DFT results

silicon (100) (clean p(2×2) asymmetric-dimer starting surface, HCl uptake 1.7 nm⁻²), recoil ejection of H from the surface, 1.18 nm² slab at 0 K, H launched along the outward normal from 0.51 Å below the top atom, 1 bond to substrate Si
functional: r2SCAN meta-GGA
remark: Bader's method divides the host's own bonds unreliably
avg. Bader charge (bonded Si neighbors, pre-kick): 0.60 e